First-principles data

In7N3Sb2As2 in P1, at 1.5 GPa by r2SCAN -> dilatation ΔV/V -1.915 %
In2Al4As5P in P3m1 by PBEsol -> G_VRH 34.01 GPa, polycrystalline Young's modulus (Hill) 87.49 GPa, elastic constant C11 117.2 GPa, elastic constant C12 48.42 GPa, elastic constant C13 36.05 GPa
YCoC in P42/mmc by r2SCAN -> magnetization M 0.38 μB per atom
Ni7Ag2 in P-62m by r2SCAN (remark: without LO-TO splitting) -> ω_max(Γ) 283 cm^-1
W2MoS6 in P-6m2 by r2SCAN (remark: doubtful: it includes the strain energy of another functional's geometry) -> formation energy from the elements -0.95 eV atom⁻¹
GeSiO3 in Pm-3m by HSE06 -> ρ 5.433 g/cc, mean NN distance 1.932 Å, cell length a 3.569 Å, average Si-site bond length (6 nearest neighbors) 1.784 Å
AuAgBr5 in C2/m, (100)-plane biaxial strain: +0.8% by HSE06+D3(BJ) -> calculated electronic band gap 0.00 eV
Cs3Na3Sb2 in P3m1 by PBEsol (remark: doubtful: the gap is so narrow that the bands may be inverted) -> reciprocal of the direction-averaged inverse hole effective mass 2.494 mₑ
La6CoSn2 in P-62m, (0001)-plane biaxial strain: -1.5% by r2SCAN+rVV10 -> DOS within ~0.2 eV of E_F 1.223 states/eV per atom, energy difference ΔE with respect to the unstrained lattice 3.435 meV per atom, mean in-plane stress σ_∥ (positive = tensile) -1.200 GPa
Fe5CoNi in Cm, (100) biaxial strain, ε_∥ = -4.5%, ε_⊥ = 0 by PBEsol -> DOS within ~0.2 eV of E_F 1.150 states/eV per atom, spin polarization around the Fermi energy -23.67 %, max. atomic spin moment m_s 2.338 μB, energy difference ΔE with respect to the unstrained lattice 73.04 meV per atom, mean in-plane stress σ_∥ (positive = tensile) -25.37 GPa
C2H4N2O2 in P21/c by MN12-SX -> calculated direct band gap 4.844 eV
MgZn2O3 in P3m1 by PBEsol -> cell volume per atom 11.8 Å³/atom